Calculated properties

r²SCAN predicts that vanadium incorporated on the yttrium sublattice in M-YNbO4 (1 in 8) has a substitution energy of 5.25 eV. r2SCAN+rVV10 predicts that the (110) surface of Hg2SSe (I-42d) (8.5 Å film) has a computed direct gap Eg,dir of 0.888 eV. GGA-PBEsol gives N substituting for O (next to 2 Ti and 1 W) in WTiO4 (I-4m2) (5% N) (remark: doubtful: the cell isn't fully relaxed) a density of states within about 0.4 eV of the Fermi energy of 0.282 states/eV per atom. vdW-DF3-opt1 gives V substituting for Ta in TiTaCo2Al4 (P4mm) (1 in 4) a substitution energy of 0.18 eV. GGA-PBEsol predicts that Bi1 Fe2 O8 Sb1 (Immm) (remark: not the ground state; doubtful) has a formation enthalpy of -1.18 eV per atom. GGA-PBEsol predicts that the As_Sn defect in Ag5 Mg6 Sn1 (Immm) (1 in 4) has a density of states within about 0.4 eV of the Fermi energy of 0.279 states/eV per atom. SOGGA predicts that Co4 Ni1 Ru3 (P-4m2) has a density of states within about 0.4 eV of the Fermi energy of 1.416 states/eV per atom, a near-EF spin polarization of -16.78 % and a maximum local spin moment of 1.071 Bohr magnetons. HSE gives N2 Se1 Zr2 (10-11) (P6_3/mmc) (12.2 Å film) a surface energy γ of 1.72 J/m^2. MACE-MPA-0 (machine-learned potential) predicts that ordered Ba0.5Sr0.5ZrO3 (Imm2) has a mean atomic volume of 14.9 Å3/atom. r2SCAN+SOC predicts that Ag1 Au2 Cu1 Sn2 (110) (Cmme) (5.3 Å film) has a density of states within about 0.2 eV of the Fermi energy of 0.380 states/eV per atom. HSEsol gives Hf3 Pd1 Sb2 Zr3 (P31m) a density of states within about 0.4 eV of the Fermi energy of 0.472 states/eV per atom. SevenNet-l3i5 (machine-learned potential) gives Mg substituting for Mn in MnFeAs (F-43m) (1 in 8) a substitution energy of 0.84 eV. PET-OMat-S (machine-learned potential) predicts that Ag1 Cu1 Li1 Ta1 Te4 (P222) has a mean atomic volume of 31.9 Å3/atom. r2SCAN+rVV10 gives Au1 Bi1 In1 Ni3 (11-20) (P3m1) (4.4 Å film) a density of states within about 0.2 eV of the Fermi energy of 0.848 states/eV per atom. HISS gives Ag1 La1 O1 Se1 (100) (P4/nmm) (8.2 Å film) an ionization energy of 4.36 eV. DFT-LDA gives a (100)-oriented slab of Ag2 Ga1 Y8 (about 8 Å thick (on the ordered crystal's own axes), with Cu for the outermost Ag) an E_vac − EF of 3.30 eV.